Calculated properties

[PBE+D3(BJ)] MgZn7O8 (space group Cm), uniaxial strain ε = +2% along [100]: electron effective mass m* = 0.19 m_e
[PBEsol] InSc2AlO6 (space group R3), +1.5% biaxial strain in the (0001) plane, other dimensions held: electron effective mass m* = 0.44 m_e
[optB88-vdW] Hf2TiS6 (space group P-3m1): electron effective mass m* = 0.83 m_e
[PBEsol] anatase-type SnO2 (space group I41/amd), +2.4% (001) biaxial strain, out-of-plane dimension fixed: electron effective mass m* = 0.21 m_e; vs experiment: unstrained SnO2 (P42/mnm): electron mass = 0.3 m_e (density-of-states)